Calculated properties

thermal ALD of Ni2Si on Ni-terminated δ-Ni2Si(100) (axes b < a < c) from Ni(tmeda)Cl2, then Si2H6, doses: 10 Pa for 2 s then 100 Pa for 10 s, with 5 s purges, tmeda: tetramethylethylenediamine; a mean-field microkinetic model on rev-vdW-DF2 (worse than guessing on published processes) (remark: this model missed its lab check; growth from the precursor alone may be false; the model has no sink for the precursor's carbon, so any that stays limits growth; some by-products' volatility is assumed; saturation is unsure, as dense layers rebuild the surface; by-products leave only because the model's crowding weakens their binding; self-limited growth, off the film's composition; the amount may depend on the film's assumed reach); net Ni growth per cycle (100 °C): 20 atoms/nm²; net Si growth per cycle (100 °C): 41 atoms/nm²; net Ni growth per cycle (200 °C): 28 atoms/nm²; net Si growth per cycle (200 °C): 56 atoms/nm²
Ni/Si-terminated NiSi(111) surface dosed with Ni(acac)2 and then Si2H6 during thermal ALD of NiSi, doses: 10 Pa for 2 s then 100 Pa for 10 s, with 5 s purges, acac: acetylacetonate; a mean-field microkinetic model on rev-vdW-DF2 (worse than guessing on published processes) (remark: this model missed its lab check; growth from the precursor alone may be false; the model has no sink for the precursor's carbon, so any that stays limits growth; saturation is unsure, as dense layers rebuild the surface; no growth of NiSi, with solid C favoured; that may be false, as this functional puts deposition too far uphill); net Ni growth per cycle (200 °C): 0.00 atoms/nm²; net Si growth per cycle (200 °C): 0.00 atoms/nm²
thermal ALD of NiSi2 on Si-terminated NiSi2(111) from NiCp(NO), then Si2H6, doses: 10 Pa for 2 s then 100 Pa for 10 s, with 5 s purges; a mean-field microkinetic model on r2SCAN+rVV10//rev-vdW-DF2 (worse than guessing on published processes) (remark: this model missed its lab check; growth from the precursor alone may be false; the model has no sink for the precursor's carbon, so any that stays limits growth; saturation is unsure, as dense layers rebuild the surface; no growth of NiSi2, with solid Si3N4 favoured; that may be false, as this functional puts deposition too far uphill; not yet steady); net Ni growth per cycle (100 °C): 0.00 atoms/nm²; net Si growth per cycle (100 °C): 0.018 atoms/nm²